DFT results

compound	symmetry	system	method	average DOS within approximately ±0.4 eV of the Fermi level [states/eV per atom]
half-Heusler BiNiZr	-	substitutional platinum on the nickel site (Pt$_\text{Ni}$), on 1 of 8 sublattice sites	WC	0.710
Y$_{4}$RuPt$_{3}$ intermetallic	P4/mmm, tetragonal	neutral platinum vacancy (V$_\text{Pt}$) (site 2 of 2), periodic cell with 32 atoms	DFT (PBEsol)	0.498
Pt$_{4}$Cu$_{5}$Al intermetallic	P$\bar{1}$, triclinic	substitutional cadmium on the copper site (Cd$_\text{Cu}$) (next to 2 Al, 6 Cu and 4 Pt), on 1 of 15 sublattice sites	DFT (r2SCAN)	0.326
MgPtGa$_{3}$ intermetallic	I4mm, tetragonal	substitutional lithium on the magnesium site (Li$_\text{Mg}$), doped with 11.1% lithium	DFT (r2SCAN)	0.321